HSE06 predicts that a vacant oxygen site in UO₂Cl₂ (space group Pnma) (site 4c at 0.3 0.25 0.94) (remark: further charges may be stable) has a transition level above valence band (+1/0) of 1.62 eV and a transition level below conduction band (+1/0) of 1.81 eV.
r2SCAN with HSE06 band edges predicts that a beryllium atom occupying an aluminum lattice site in SrAlF₅ (space group P2₁/c) (site 4e at 0.3 0.21 0.66) has a transition level above valence band (+1/0) of 1.21 eV, a transition level below conduction band (+1/0) of 8.61 eV, a transition level above valence band (0/-1) of 1.85 eV and a transition level below conduction band (0/-1) of 7.97 eV.
r2SCAN+rVV10 with HSE06 band edges gives a carbon atom occupying an antimony lattice site in ordered GaSb₀.₇₅As₀.₂₅ (space group I4̄2m) (site 4d at 0 0.5 0.25) a transition level above valence band (0/-1) of 0.02 eV and a transition level below conduction band (0/-1) of 0.85 eV.
DD-RSH-CAM predicts that a lithium atom occupying a cadmium lattice site in Cd₃O₂S (space group Cc) (site 4a at 0.06 0.4 0.04) has a transition level above valence band (+1/0) of 0.17 eV, a transition level below conduction band (+1/0) of 1.41 eV, a transition level above valence band (0/-1) of 0.73 eV and a transition level below conduction band (0/-1) of 0.85 eV.
HSE06 gives a zirconium atom occupying an yttrium lattice site in YAg₂GaS₄ (space group P1) (site 1a at 0.38 0.59 0.97) a transition level above valence band (+1/-1) of 1.32 eV and a transition level below conduction band (+1/-1) of 0.44 eV.
r2SCAN with HSE06 band edges predicts that Al on Sn's site in Cu2ZnSnSeS3 (space group P1) has a transition level above valence band (0/-1) of 0.06 eV and a transition level below conduction band (0/-1) of 1.10 eV.
HSE06 predicts that a calcium atom occupying a cesium lattice site in CsOH·3H₂O (space group P2₁/c) has a transition level above valence band (+1/0) of 6.01 eV and a transition level below conduction band (+1/0) of 0.50 eV.
PBE0 gives a hafnium atom occupying a silicon lattice site complexed with an aluminum atom occupying a silicon lattice site in β-Si₃N₄ a transition level above valence band (0/-1) of 1.08 eV.
r2SCAN with HSE06 band edges predicts that a nickel atom occupying a tungsten lattice site in Ca₃WO₆ (space group R3̄) (site 3a at 0 0 0) has a transition level above valence band (-3/-4) of 4.74 eV and a transition level below conduction band (-3/-4) of 0.14 eV.
HSE06 predicts that a zinc atom occupying an aluminum lattice site complexed with a titanium atom occupying an aluminum lattice site in alpha-Al₂O₃ has a transition level above valence band (+2/+1) of 0.15 eV, a transition level below conduction band (+2/+1) of 7.95 eV, a transition level above valence band (+1/0) of 0.51 eV, a transition level below conduction band (+1/0) of 7.60 eV, a transition level above valence band (0/-1) of 4.62 eV and a transition level below conduction band (0/-1) of 3.49 eV.
HSE06 gives a tin atom occupying an arsenic lattice site in ordered TiRhSb₀.₅As₀.₅ (space group Pm) (site 1b at 0.62 0.5 0.37) a transition level above valence band (0/-1) of 0.02 eV and a transition level below conduction band (0/-1) of 1.48 eV.
r2SCAN+rVV10 with HSE06 band edges predicts that Tl on Bi's site in TlBiTe2 (space group R-3m) (remark: further charges may be stable) has a transition level above valence band (0/-1) of 0.06 eV, a transition level below conduction band (0/-1) of 0.61 eV, a transition level above valence band (-1/-2) of 0.06 eV and a transition level below conduction band (-1/-2) of 0.61 eV.